First-principles data

r2SCAN+D3(BJ) predicts that monoclinic C₄S₆ (P2₁/c) has a shortest center-to-vertex distance in the C coordination polyhedron of 1.377 Å and a maximum first-shell bond length around carbon of 1.762 Å.
r²SCAN predicts that Ti10B5CSi4 (Pm) has a shortest center-to-vertex distance in the C coordination polyhedron of 2.104 Å and a maximum first-shell bond length around carbon of 2.221 Å.
r2SCAN+D3(BJ) predicts that monoclinic C₁₈H₁₂N₂O₂ (C2) has a shortest center-to-vertex distance in the C coordination polyhedron of 1.079 Å and a maximum first-shell bond length around carbon of 1.458 Å.
r²SCAN predicts that Ti2Ta2Nb2C3 (C2/m) has a shortest center-to-vertex distance in the C coordination polyhedron of 2.137 Å and a maximum first-shell bond length around carbon of 2.203 Å.
r2SCAN+D3(BJ) gives C4H2N2O4 (P21/c) a shortest center-to-vertex distance in the C coordination polyhedron of 1.209 Å and a maximum first-shell bond length around carbon of 1.532 Å.
HSE06+D3 gives orthorhombic CClF₃ (Cmc2₁) (at 3 GPa) (remark: doubtful: two programs disagree under rVV10) a shortest center-to-vertex distance in the C coordination polyhedron of 1.331 Å, a maximum first-shell bond length around carbon of 1.332 Å and a volume strain ε_V of -19.74 %.